Computed values

DFT-HSE06 run on beta-Ga2O3, Se_O, charge +3, spin 1/2, on the O site with 3 Ga at a mean 1.91 Å, about C1 symmetry, nucleus: Ga with 5 O at 1.88 to 2.02 Å and 1 Se at 2.89 Å, 2.89 Å from the atom with the most spin (remark: this charge is never the stable one; the isotropic part lacks core polarization) finished: isotropic ⁶⁹Ga hyperfine coupling a = -17.4 MHz, axial ⁶⁹Ga hyperfine coupling b (A∥ = a + 2b) = 1.14 MHz
r2SCAN on HSE06 geometries run on GaN, Li_Ga-Vac_N complex, charge 0, spin 1/2, about Cs symmetry, nucleus: Ga with 4 N at 1.93 to 1.98 Å, 6.21 Å from the atom with the most spin (remark: this charge is never the stable one; rough, as it's sensitive to the k-mesh; the isotropic part lacks core polarization; in a test radical the isotropic part was over 25% off the all-electron value) finished: isotropic ⁶⁹Ga hyperfine coupling a = 20.3 MHz, axial ⁶⁹Ga hyperfine coupling b (A∥ = a + 2b) = 1.30 MHz